Calculated properties

(110)-oriented B1 RbH surface, t_film = 8.4 Å
functional: MACE-MPA-0+D3(BJ) (machine-learned potential)
surface formation energy: 0.4 J/m²

(11-20)-oriented Mo2CrVN4 surface (P-3m1, No. 164), t_film = 5.6 Å
functional: revPBE
remark: doubtful: it includes the strain energy of another functional's geometry
surface formation energy: 2.1 J/m²